{"compound": "WNbS2Se2", "space_group": "P3m1", "method": "rev-vdW-DF2", "frequency of the lowest Γ-point optical mode (negative values denote imaginary frequencies) [cm⁻¹]": 23.68}
{"compound": "manganese tungsten fluoride MnWF6", "space_group": "R-3", "method": "PET-OMat-S (machine-learned potential)", "frequency of the lowest Γ-point optical mode (negative values denote imaginary frequencies) [cm⁻¹]": 63.27}
{"compound": "Ga2AlN3", "space_group": "Imm2", "system": "+2% uniaxial strain along [010]", "method": "r²SCAN", "frequency of the lowest Γ-point optical mode (negative values denote imaginary frequencies) [cm⁻¹]": 183.2, "mean electronic dielectric constant ε_∞": 5.045, "n_avg (long-wavelength limit, mean over directions)": 2.246}
{"compound": "TaSi5C6", "space_group": "Pm", "method": "MACE-MPA-0 (machine-learned potential)", "frequency of the lowest Γ-point optical mode (negative values denote imaginary frequencies) [cm⁻¹]": 114.8}
{"compound": "TiS2 (titanium(IV) sulfide)", "space_group": "P-3m1", "system": "biaxially strained by +1% in the (0001) plane", "method": "GFN1-xTB (tight binding)", "remark": "doubtful: it relaxed to a cell whose proportions differ from the given one's by over 8%", "frequency of the lowest Γ-point optical mode (negative values denote imaginary frequencies) [cm⁻¹]": 222.2}
{"compound": "SnSi2Ge3", "space_group": "I-4m2", "system": "+3% biaxial strain in the (001) plane, other dimensions held", "method": "LDA", "frequency of the lowest Γ-point optical mode (negative values denote imaginary frequencies) [cm⁻¹]": 70.01}
{"compound": "Mg2PdZn intermetallic", "space_group": "P4/mmm", "system": "+1% axial strain along [001] at fixed cross-section", "method": "PET-OMat-S (machine-learned potential)", "frequency of the lowest Γ-point optical mode (negative values denote imaginary frequencies) [cm⁻¹]": 95.09}
{"compound": "HfGeSi2O8", "space_group": "Immm", "method": "SevenNet-0 (machine-learned potential)", "frequency of the lowest Γ-point optical mode (negative values denote imaginary frequencies) [cm⁻¹]": 70.07}
{"compound": "ordered CdS0.5Se0.5", "space_group": "P3m1", "system": "-4.5% biaxial strain parallel to (0001), zero out-of-plane strain", "method": "PBEsol", "frequency of the lowest Γ-point optical mode (negative values denote imaginary frequencies) [cm⁻¹]": 19.02}
{"compound": "gamma-indium monoselenide", "space_group": "R3m", "system": "+3% axial strain along [0001] at fixed cross-section", "method": "PET-OMat-S+D3(BJ) (machine-learned potential)", "frequency of the lowest Γ-point optical mode (negative values denote imaginary frequencies) [cm⁻¹]": 35.18}
{"compound": "AgO (silver monoxide)", "space_group": "P4_2/mmc", "system": "+1.5% biaxial strain parallel to (001), zero out-of-plane strain", "method": "PET-OMat-S (machine-learned potential)", "frequency of the lowest Γ-point optical mode (negative values denote imaginary frequencies) [cm⁻¹]": 108.0}
{"compound": "rubidium scandium hafnium oxide RbScHf2O6", "space_group": "Amm2", "method": "MACE-MPA-0+D3(BJ) (machine-learned potential)", "frequency of the lowest Γ-point optical mode (negative values denote imaginary frequencies) [cm⁻¹]": 85.30}